DFT results

compound & symmetry & method & average longitudinal optical (LO) phonon energy [meV] \\
\hline
Ti$_3$O$_3$N$_2$ & Cmcm, no. 63 & DFT (r2SCAN) & 90 \\
LaSeCl & Pnma, no. 62 & r2SCAN+rVV10 and r2SCAN & 26 \\
SbAsO$_4$ & P2$_1$/m, no. 11 & r2SCAN+rVV10 and r2SCAN & 54 \\
Sr$_3$In$_2$P$_4$ & Pnnm, no. 58 & r2SCAN+rVV10 and r2SCAN & 31 \\
selenium monosulfide (SeS) & C2, no. 5 & r2SCAN+rVV10 and r2SCAN & 21 \\
tetragonal chalcocite (copper(I) sulfide) & - & DFT (r2SCAN) & 27 \\
TaMnFeGe & F$\bar{4}$3m, no. 216 & DFT (r2SCAN) & 42 \\
LaCuTeSe & P2$_1$/c, no. 14 & r2SCAN+rVV10 and r2SCAN & 19 \\
Cs3B6H12S4Br & P63mc & DFT (r2SCAN) & 15 \\
KScF4 & C2/m & DFT (r2SCAN) & 46 \\
SrCd2P2 & P-3m1 & DFT (r2SCAN) & 34 \\
Bi$_6$MoO$_{12}$ & R$\bar{3}$, no. 148 & DFT (r2SCAN) & 56 \\
NaSmTe2 & R-3m & r2SCAN+rVV10 and r2SCAN & 21 \\
BaCaTe$_4$ & P4/nbm, no. 125 & r2SCAN+rVV10 and r2SCAN & 19 \\
cristobalite-type phosphorus oxynitride & I2$_1$2$_1$2$_1$, no. 24 & DFT (r2SCAN) & 118 \\
CuAsO$_2$ & C2, no. 5 & DFT (r2SCAN) & 62 \\
AlSiAsS & P3m1, no. 156 & r2SCAN+rVV10 and r2SCAN & 51 \\
YCuTe$_2$ & P3m1, no. 156 & r2SCAN+rVV10 and r2SCAN & 21 \\
AgAsTeO$_6$ & P$\bar{3}$1c, no. 163 & DFT (r2SCAN) & 52 \\
Mo2TeSe3 & P-6m2 & r2SCAN+rVV10 and r2SCAN & 33 \\
RbDyS$_2$ & R$\bar{3}$m, no. 166 & r2SCAN+rVV10 and r2SCAN & 35 \\
Er2Sn2O7 & Fd-3m & DFT (r2SCAN) & 58 \\
Y$_3$CuGeSe$_7$ & P6$_3$, no. 173 & DFT (r2SCAN) & 25 \\
Tb2Ti2O5S2 & I4/mmm & DFT (r2SCAN) & 69 \\